Simulation summary

PBEsol predicts that Hf4MoGe3 (I4/mcm) has a formation energy of -0.7 eV/atom.
WC gives AlCuW (Imma) (remark: doubtful: it includes the strain energy of another functional's geometry) a formation energy of -0.1 eV/atom.
PET-MAD-S 1.6 (machine-learned potential) gives CuGa2PSe2 (I-4m2) a formation energy of -0.6 eV/atom.
HSE06+D3(BJ) predicts that AlInSe2Te (Cm) (remark: doubtful: it includes the strain energy of another functional's geometry) has a formation energy of -0.6 eV/atom.
PET-OMAD-S (machine-learned potential) predicts that B2CaPt6 (P6/mmm) has a formation energy of -0.6 eV/atom.
PBEsol gives AsB4NP2 (Pmm2) a formation energy of -0.2 eV/atom.
r²SCAN predicts that AsBiK6 (P-6m2) has a formation energy of -0.5 eV/atom.
HSE06 gives NiO6PtSr2 (R-3) (remark: doubtful: it includes the strain energy of another functional's geometry) a formation energy of -1.5 eV/atom.
PBEsol predicts that Hg4PbS3Se2 (Imm2) has a formation energy of -0.2 eV/atom.
PET-OMat-S (machine-learned potential) gives Hf3Pt4Ge4 (Immm) a formation energy of -0.7 eV/atom.
PET-OMat-S (machine-learned potential) predicts that Ga2InRh8Ti2Zn3 (I4/mmm) has a formation energy of -0.7 eV/atom.
PBEsol predicts that B2BiCaO7Sb (R3) has a formation energy of -2.1 eV/atom.
r2SCAN-L predicts that Al4IrNi2Pt (I4mm) has a formation energy of -0.8 eV/atom.
PBEsol predicts that Mg4NiPd7Zr4 (Cm) has a formation energy of -0.6 eV/atom.
PET-OMat-S (machine-learned potential) predicts that Au4Bi4Sr (I4/m) has a formation energy of -0.2 eV/atom.
HSE06 predicts that Hg2PbS3 (P3m1) has a formation energy of -0.2 eV/atom.
rev-vdW-DF2 predicts that In3GaSe4 (R3m) has a formation energy of -0.5 eV/atom.
MACE-MPA-0 (machine-learned potential) gives Na2AgAsSeS3 (Cm) a formation energy of -0.5 eV/atom.
r²SCAN gives Cd3Hg2S3Se2 (Imm2) a formation energy of -0.5 eV/atom.
PET-OMAD-S (machine-learned potential) gives MoSe2 (P-3m1) a formation energy of -0.5 eV/atom. In experiments on MoSe2 (P63/mmc), the formation enthalpy is -234.4 kJ/mol (298 K, fluorine combustion calorimetry).
r2SCAN+rVV10 predicts that Pb2H6Zn (P21/c) has a formation energy of 0.3 eV/atom.
PBEsol predicts that Co4GaGe2Li (P4/mmm) has a formation energy of -0.3 eV/atom.
PBEsol gives Ba2Bi2Sn (Immm) a formation energy of -0.8 eV/atom.
MS2 predicts that C2SSnTa4 (P-6m2) (remark: doubtful: it includes the strain energy of another functional's geometry) has a formation energy of -0.6 eV/atom.
SCAN predicts that NbCo2Sn (Fm-3m) has a formation energy of -0.2 eV/atom.
LDA gives ordered Al0.75Ga0.25N (P3m1) a formation energy of -1.5 eV/atom.
HSE06 predicts that TaCo4Au (F-43m) (remark: doubtful) has a formation energy of -0.1 eV/atom.
LDA predicts that AlCuTa (Imma) (remark: doubtful: it includes the strain energy of another functional's geometry) has a formation energy of -0.3 eV/atom.
r²SCAN gives ferroelectric LiNbO3 a formation energy of -2.7 eV/atom. In experiments on it, the formation enthalpy is -1365.2 kJ/mol (hexagonal, 298 K).
HSE06 gives CaF6NaY (P3) a formation energy of -4.0 eV/atom.
RPA@r2SCAN predicts that Au5Al (P4/mmm) (remark: doubtful: it includes the strain energy of another functional's geometry) has a formation energy of -0.1 eV/atom.
HSE06 predicts that Al3Ga5NSb7 (Pmm2) (remark: doubtful: it includes the strain energy of another functional's geometry) has a formation energy of -0.1 eV/atom.